{"formula": "Y8Fe2InGa5", "sg": "I4/mmm", "xc": "r²SCAN", "N(E) within ~0.4 eV of EF [states/eV per atom]": 0.696, "spin polarization near the Fermi level [%]": -27.44, "largest local magnetic moment (spin contribution) [Bohr magnetons]": 2.705}
{"formula": "SrBiFeNbO6", "sg": "R3", "case": "-1.5% biaxial strain in the (0001) plane", "xc": "PBEsol", "cell volume per atom [Å3/atom]": 12.6}
{"formula": "Li-Mg-Hf-Co compound LiMg3Hf4Co6", "sg": "Pm", "xc": "HSE06", "remark": "doubtful: the average over energy may be far from the value at the Fermi level itself, and can even change the other way", "N(E) within ~0.4 eV of EF [states/eV per atom]": 0.514}
{"formula": "AgTe2O5", "sg": "C2/c", "xc": "rev-vdW-DF2", "N(E) within ~0.4 eV of EF [states/eV per atom]": 0.250}
{"formula": "rubidium technetium oxide (Rb3TcO4)", "sg": "I-42m", "case": "-1% uniaxial strain along [100]", "xc": "PBEsol", "cell volume per atom [Å3/atom]": 20.7}
{"formula": "rhombohedral S", "sg": "R-3", "xc": "HSE06+D3", "lowest optical-branch frequency at the BZ center (negative for an imaginary mode) [1/cm]": 65.67}
{"formula": "SrPdBr6", "sg": "R-3", "xc": "LDA", "computed Eg [eV]": 0.83}
{"formula": "Nb-W-Co compound NbW2Co4", "sg": "I4mm", "xc": "WC", "N(E) within ~0.2 eV of EF [states/eV per atom]": 1.292, "spin polarization near the Fermi level [%]": -37.36, "largest local magnetic moment (spin contribution) [Bohr magnetons]": 1.508}